crystal; system; method; remark; isotropic hyperfine constant a_iso of iridium-193 [MHz]
tetragonal SrTiO3; Ir on the Ti site, charge +2, spin 3/2, about C1 symmetry, nucleus: Ir with 6 O at 1.89 to 1.92 Å, part of the defect and with the most spin; PBEsol on HSE06 geometries; "transition-metal guests' couplings missed their lab check; much of the isotropic part may be the PAW potential's error; the PAW potential made test molecules' isotropic parts too large; some of the distortion may be the host's own; the orbital term is left out, and may be large; the isotropic part lacks core polarization"; -46.1